Computed values

Formula & Symmetry & Method & Remark & Result \\
\hline
Bi(AsF6)F2 & P21/m & r²SCAN and r²SCAN+rVV10 & has imaginary modes & clamped-ion dielectric permittivity ε(∞) 2.45; index of refraction 1.57; optical anisotropy Δn 0.072; sub-bandgap reflectance 0.049; electronic polarizability volume 10.6 Å³ per formula unit; highest polar longitudinal optical phonon frequency 774 cm⁻¹ \\
TiNiSb & F-43m & r2SCAN & - & mean phonon frequency ⟨ω⟩ for Ti atoms 196 cm⁻¹; mean phonon frequency ⟨ω⟩ for Ni atoms 167 cm⁻¹; mean phonon frequency ⟨ω⟩ for Sb atoms 144 cm⁻¹ \\
Ba$_{2}$BiO$_{6}$V & Cmc2$_{1}$ & r2SCAN & - & clamped-ion dielectric permittivity ε(∞) 3.61; ionic contribution to the dielectric constant 8.87; index of refraction 1.90; optical anisotropy Δn 0.171; sub-bandgap reflectance 0.096; electronic polarizability volume 20.9 Å³ per formula unit \\
F$_{4}$SeY$_{2}$ & R$\bar{3}$m & HSE06 & - & clamped-ion dielectric permittivity ε(∞) 3.97; index of refraction 1.99; optical anisotropy Δn 0.106; sub-bandgap reflectance 0.110; electronic polarizability volume 11.9 Å³ per formula unit \\